{"formula": "amorphous Ga2O3", "case": "O atom (bonded to 3 Ga; 2.79 Å from the defect) at interstitial H (charge -1; as a hydroxyl; nearest metals Ga at 2.5 Å, Ga at 2.5 Å, Ga at 2.6 Å, Ga at 2.7 Å and Ga at 2.7 Å)", "xc": "LAK on r2SCAN geometries", "remark": "such values missed their lab check; a learned potential made the glass; metals trap two of the electrons, and in HSE06 such forms are almost never as stable as charge +1; includes a lasting rearrangement of the glass", "quadrupole coupling C_Q of ¹⁷O [MHz]": 4.99}
{"formula": "a-In–Ga–Zn–O with cation ratio In:Ga:Zn = 3:1:1", "case": "O atom (bonded to 2 In and 1 Zn at 1.88 to 2.09 Å), defect-free quenched configuration #2", "xc": "r2SCAN with semicore states", "remark": "such values missed their lab check; a learned potential made the glass", "quadrupole coupling C_Q of ¹⁷O [MHz]": 5.50}
{"formula": "a-In–Ga–Zn–O with cation ratio In:Ga:Zn = 10:1:1", "case": "O atom (bonded to 3 In and 1 Ga; 3.90 Å from the defect) at an O vacancy holding two H (charge +2; as one H on metal and a hydroxyl; the missing O was bonded to 3 In and 1 Zn; nearest metals In at 1.9 Å, In at 2.3 Å, Zn at 2.6 Å, In at 2.8 Å and In at 3.4 Å)", "xc": "HSE06 on r2SCAN geometries", "remark": "such values missed their lab check; a learned potential made the glass", "quadrupole coupling C_Q of ¹⁷O [MHz]": -3.13}
{"formula": "amorphous indium gallium oxide with an atomic In:Ga ratio of 1:5", "case": "O atom (bonded to 3 Ga; 3.16 Å from the defect) at an O vacancy holding one H (charge -1; as H on metal; the missing O was bonded to 3 Ga; nearest metals Ga at 1.6 Å, In at 1.8 Å, Ga at 2.1 Å, Ga at 3.1 Å and Ga at 3.4 Å)", "xc": "HSE06 on r2SCAN geometries", "remark": "such values missed their lab check; a learned potential made the glass; metals trap two of the electrons, and in HSE06 such forms are almost never as stable as charge +1", "quadrupole coupling C_Q of ¹⁷O [MHz]": 5.54}
{"formula": "a-InGaZnO4 (low density, 4.75 g/cc)", "case": "O atom (bonded to 2 In and 1 Ga at 1.82 to 2.18 Å), defect-free quenched configuration #7", "xc": "r2SCAN with semicore states", "remark": "such values missed their lab check; a learned potential made the glass", "quadrupole coupling C_Q of ¹⁷O [MHz]": 4.38}
{"formula": "amorphous indium zinc oxide with an atomic In:Zn ratio of 5:1", "case": "O atom (bonded to 2 In and 2 Zn; 3.03 Å from the defect) at an O vacancy (charge 0; the missing O was bonded to 4 In; nearest metals In at 1.8 Å, In at 2.0 Å, In at 2.8 Å, In at 2.8 Å and In at 3.7 Å)", "xc": "LAK on r2SCAN geometries", "remark": "such values missed their lab check; a learned potential made the glass; the structure isn't a minimum in HSE06; it may ionize in a larger cell; includes a lasting rearrangement of the glass", "quadrupole coupling C_Q of ¹⁷O [MHz]": -1.58}
{"formula": "a-In–Ga–Zn–O with cation ratio In:Ga:Zn = 5:1:6", "case": "O atom (bonded to 1 In and 3 Zn; 3.71 Å from the defect) at interstitial H (charge +1; as a hydroxyl; nearest metals In at 2.5 Å, In at 2.7 Å, In at 2.7 Å, Zn at 2.8 Å and Zn at 3.0 Å)", "xc": "r2SCAN", "remark": "such values missed their lab check; a learned potential made the glass", "quadrupole coupling C_Q of ¹⁷O [MHz]": -1.76, "field-gradient asymmetry η": 0.41}
{"formula": "amorphous In-Ga-Zn oxide (In:Ga:Zn = 1:4:1)", "case": "O atom (bonded to 3 Ga; to 4 Ga without the defect; 2.56 Å from the defect) at an O vacancy (charge +2; the missing O was bonded to 2 In and 1 Ga; nearest metals Ga at 2.2 Å, In at 2.5 Å, In at 2.6 Å, Ga at 3.1 Å and In at 3.4 Å)", "xc": "HSE06 on r2SCAN geometries", "remark": "such values missed their lab check; a learned potential made the glass", "quadrupole coupling C_Q of ¹⁷O [MHz]": 5.45}
{"formula": "amorphous In-Ga-Zn oxide (In:Ga:Zn = 5:1:3)", "case": "O atom (bonded to 4 In; to 3 In without the defect; 3.77 Å from the defect) at an O vacancy (charge +2; the missing O was bonded to 3 In; nearest metals In at 2.1 Å, In at 2.4 Å, In at 2.5 Å, Ga at 3.1 Å and Zn at 3.5 Å)", "xc": "HSE06 on r2SCAN geometries", "remark": "such values missed their lab check; a learned potential made the glass", "quadrupole coupling C_Q of ¹⁷O [MHz]": -2.19}
{"formula": "a-In–Ga–Zn–O with cation ratio In:Ga:Zn = 2:3:1", "case": "O atom (bonded to 3 Ga; 3.58 Å from the defect) at interstitial H (charge -1; as a hydroxyl; nearest metals Zn at 2.5 Å, Ga at 2.5 Å, Ga at 2.6 Å, Ga at 2.8 Å and Ga at 3.2 Å)", "xc": "HSE06 on r2SCAN geometries", "remark": "such values missed their lab check; a learned potential made the glass; metals trap two of the electrons, and in HSE06 such forms are almost never as stable as charge +1", "quadrupole coupling C_Q of ¹⁷O [MHz]": 5.61}
{"formula": "a-In–Ga–Zn–O with cation ratio In:Ga:Zn = 1:3:2", "case": "O atom (bonded to 3 Ga; 3.73 Å from the defect) at interstitial H (charge +1; as a hydroxyl; nearest metals Ga at 2.5 Å, In at 2.6 Å, Zn at 2.7 Å, Ga at 2.9 Å and Ga at 3.3 Å)", "xc": "HSE06 on r2SCAN geometries", "remark": "such values missed their lab check; a learned potential made the glass", "quadrupole coupling C_Q of ¹⁷O [MHz]": 5.23}
{"formula": "a-In–Ga–Zn–O with cation ratio In:Ga:Zn = 4:2:3", "case": "O atom (bonded to 2 Ga and 1 Zn; 2.61 Å from the defect) at an O vacancy holding one H (charge -1; as H on metal; the missing O was bonded to 2 In and 1 Ga; nearest metals Ga at 1.7 Å, In at 2.1 Å, Zn at 2.7 Å, In at 3.4 Å and Zn at 3.5 Å)", "xc": "HSE06 on r2SCAN geometries", "remark": "such values missed their lab check; a learned potential made the glass; it may ionize in a larger cell; metals trap two of the electrons, and in HSE06 such forms are almost never as stable as charge +1; includes a lasting rearrangement of the glass", "quadrupole coupling C_Q of ¹⁷O [MHz]": 4.00}
{"formula": "amorphous indium gallium oxide with an atomic In:Ga ratio of 1:1", "case": "O atom (bonded to 1 In and 3 Ga; 3.99 Å from the defect) at interstitial H (charge +1; as a hydroxyl; nearest metals Ga at 2.4 Å, In at 2.7 Å, Ga at 2.8 Å, In at 2.9 Å and In at 3.1 Å)", "xc": "HSE06 on r2SCAN geometries", "remark": "such values missed their lab check; a learned potential made the glass; includes a lasting rearrangement of the glass", "quadrupole coupling C_Q of ¹⁷O [MHz]": -3.45}
{"formula": "amorphous indium gallium oxide with an atomic In:Ga ratio of 3:1", "case": "O atom (bonded to 2 In and 1 Ga; 2.93 Å from the defect) at interstitial H (charge +1; as a hydroxyl; nearest metals Ga at 2.5 Å, In at 2.7 Å, Ga at 2.9 Å, Ga at 3.2 Å and In at 3.2 Å)", "xc": "r2SCAN", "remark": "such values missed their lab check; a learned potential made the glass", "quadrupole coupling C_Q of ¹⁷O [MHz]": 5.18, "field-gradient asymmetry η": 0.58}
{"formula": "amorphous gallium zinc oxide with an atomic Ga:Zn ratio of 1:2", "case": "O atom (bonded to 1 Ga and 3 Zn; 3.47 Å from the defect) at interstitial H (charge -1; as a hydroxyl; nearest metals Ga at 2.4 Å, Zn at 2.5 Å, Zn at 2.5 Å, Zn at 2.6 Å and Zn at 3.0 Å)", "xc": "HSE06 on r2SCAN geometries", "remark": "such values missed their lab check; a learned potential made the glass; it may ionize in a larger cell; metals trap two of the electrons, and in HSE06 such forms are almost never as stable as charge +1", "quadrupole coupling C_Q of ¹⁷O [MHz]": -2.71}
{"formula": "amorphous Ga-Zn oxide (Ga:Zn = 1:5)", "case": "O atom (bonded to 4 Zn at 1.88 to 2.11 Å), defect-free, quenched sample 2", "xc": "r2SCAN", "remark": "such values missed their lab check; a learned potential made the glass; the sign means little, as η is near 1", "quadrupole coupling C_Q of ¹⁷O [MHz]": 2.01, "field-gradient asymmetry η": 0.91}